Calculated properties

- non-crystalline In–Ga–Zn oxide with [In]:[Ga]:[Zn] = 2:1:1, In atom (bonded to 6 O; 3.49 Å from the defect) at interstitial H (charge +1; as a hydroxyl; nearest metals Zn at 2.4 Å, Ga at 2.5 Å, In at 2.7 Å, Zn at 2.8 Å and Ga at 3.1 Å): HSE06 on r²SCAN geometries (remark: such values missed their lab check, which had only other elements; a learned potential made the glass) QCC C_Q for In-115 248 MHz
- a-InGaZnO4 (cooling rate 3 K/ps), In atom (bonded to 6 O at 2.04 to 2.43 Å), defect-free, quenched sample 5: HSE06 on r²SCAN geometries (remark: such values missed their lab check, which had only other elements; a learned potential made the glass) QCC C_Q for In-115 -303 MHz
- amorphous In-Ga mixed oxide with a molar In-to-Ga ratio of 1:1, In atom (bonded to 6 O; 3.47 Å from the defect) at interstitial H (charge -1; as H on metal; nearest metals In at 1.8 Å, Ga at 2.3 Å, Ga at 2.9 Å, In at 3.0 Å and Ga at 3.2 Å): HSE06 on r²SCAN geometries (remark: such values missed their lab check, which had only other elements; a learned potential made the glass; usually not the lowest form at this charge) QCC C_Q for In-115 -208 MHz
- non-crystalline In–Ga–Zn oxide with [In]:[Ga]:[Zn] = 2:1:3, In atom (bonded to 5 O at 2.08 to 2.16 Å), defect-free, quenched sample 2: HSE06 on r²SCAN geometries (remark: such values missed their lab check, which had only other elements; a learned potential made the glass) QCC C_Q for In-115 163 MHz
- non-crystalline In–Ga–Zn oxide with [In]:[Ga]:[Zn] = 5:1:6, In atom (bonded to 6 O at 2.15 to 2.32 Å), defect-free, quenched sample 1: r²SCAN with semicore states (remark: such values missed their lab check, which had only other elements; a learned potential made the glass) QCC C_Q for In-115 126 MHz
- non-crystalline In–Ga–Zn oxide with [In]:[Ga]:[Zn] = 3:1:2, In atom (bonded to 5 O at 2.07 to 2.28 Å), defect-free, quenched sample 3: HSE06 on r²SCAN geometries (remark: such values missed their lab check, which had only other elements; a learned potential made the glass) QCC C_Q for In-115 -165 MHz
- amorphous form of In2O3, In atom (bonded to 5 O; to 6 O without the defect; 3.43 Å from the defect) at an O vacancy holding two H (charge 0; as two H on metals; the missing O was bonded to 4 In; nearest metals In at 1.8 Å, In at 2.4 Å, In at 2.5 Å, In at 3.1 Å and In at 3.7 Å): LAK on r²SCAN geometries (remark: such values missed their lab check, which had only other elements; a learned potential made the glass) QCC C_Q for In-115 176 MHz
- non-crystalline In–Ga–Zn oxide with [In]:[Ga]:[Zn] = 4:1:1, In atom (with a share of the trapped electrons; neighbours O at 2.12, 2.25, 2.27 and 2.64 Å; nearest metal In at 3.19 Å; 2.48 Å from the defect) at interstitial H (charge -1; as a hydroxyl; nearest metals In at 2.5 Å, Zn at 2.6 Å, In at 2.7 Å, In at 2.7 Å and In at 3.0 Å): LAK on r²SCAN geometries (remark: such values missed their lab check, which had only other elements; a learned potential made the glass; it may ionize in a larger cell; metals trap two of the electrons, and in HSE06 such forms are almost never as stable as charge +1) QCC C_Q for In-115 -340 MHz, EFG tensor asymmetry 0.27
- non-crystalline In–Ga–Zn oxide with [In]:[Ga]:[Zn] = 3:1:1, In atom (bonded to 6 O at 2.10 to 2.31 Å), defect-free, quenched sample 1: LAK on r²SCAN geometries (remark: such values missed their lab check, which had only other elements; a learned potential made the glass; the sign means little, as η is near 1) QCC C_Q for In-115 -152 MHz
- amorphous In-Ga mixed oxide with a molar In-to-Ga ratio of 3:1, In atom (bonded to 6 O at 2.06 to 2.34 Å), defect-free, quenched sample 4: r2SCAN (remark: such values missed their lab check, which had only other elements; a learned potential made the glass) QCC C_Q for In-115 -140 MHz, EFG tensor asymmetry 0.76
- non-crystalline In–Ga–Zn oxide with [In]:[Ga]:[Zn] = 4:2:3, In atom (bonded to 6 O; 3.86 Å from the defect) at an O vacancy holding one H (charge +1; as H on metal; the missing O was bonded to 1 In, 1 Ga and 1 Zn; nearest metals Ga at 1.9 Å, Zn at 2.3 Å, In at 2.6 Å, Zn at 3.0 Å and In at 3.5 Å): r2SCAN (remark: such values missed their lab check, which had only other elements; a learned potential made the glass; the sign means little, as η is near 1) QCC C_Q for In-115 104 MHz, EFG tensor asymmetry 0.97
- amorphous In-Ga oxide (In:Ga = 2:1), In atom (with a share of the trapped electrons; neighbours O at 2.10, 2.14, 2.16 and 2.32 Å; nearest metal In at 2.79 Å; 2.38 Å from the defect) at interstitial H (charge -1; as a hydroxyl; nearest metals Ga at 2.4 Å, In at 2.4 Å, Ga at 2.4 Å, In at 2.7 Å and Ga at 2.7 Å): HSE06 on r²SCAN geometries (remark: such values missed their lab check, which had only other elements; a learned potential made the glass; the structure isn't a minimum in HSE06; metals trap two of the electrons, and in HSE06 such forms are almost never as stable as charge +1) QCC C_Q for In-115 387 MHz, EFG tensor asymmetry 0.40